Calculations on a monoclinic Ti9In3O2(11-1) slab [C2/m, #12] with r2SCAN yield a surface formation energy of 1.59 J/m2.
Calculations on a trigonal Fe3Al2Ge(0001) slab [P-3m1, #164] (non-spin-polarized) with r2SCAN+rVV10 yield a surface formation energy of 2.81 J/m2.
With r2SCAN+rVV10, we obtain for a δ-molybdenum mononitride(20-21) slab [P63mc, #186] a surface formation energy of 2.82 J/m2.
With r2SCAN+rVV10, we obtain for a rhombohedral Sc8CN3(10-17) slab [R-3m, #166] a surface formation energy of 2.16 J/m2.
Calculations on a rhombohedral La4Ti3O12(0001) slab [R-3, #148] with r2SCAN yield a surface formation energy of 0.92 J/m2.
Calculations on an orthorhombic Sc5Te2(110) slab [Cmcm, #63] with r2SCAN yield a surface formation energy of 0.91 J/m2.
With r2SCAN, we obtain for the (110) surface of Hg3ZnS4 [P-43m] a surface formation energy of 0.30 J/m2.
With r2SCAN+rVV10, we obtain for the (121) surface of BeZnSn2As4 [I-4] a surface formation energy of 0.92 J/m2.
With r2SCAN, we obtain for a tetragonal CoNiSi4(201) slab [P4/mmm, #123] (non-spin-polarized) a surface formation energy of 1.71 J/m2.
Calculations on an orthorhombic ordered Cd0.2Zn0.8O(100) slab [Cmc21, #36] with r2SCAN yield a surface formation energy of 1.08 J/m2.
With r2SCAN, we obtain for a trigonal palladium metaarsenate(10-10) slab [P-31m, #162] a surface formation energy of 1.22 J/m2.
With r2SCAN, we obtain for a hexagonal MgMoN2(0001) slab [P63/mmc, #194] (remark: may be polar) a surface formation energy of 3.79 J/m2.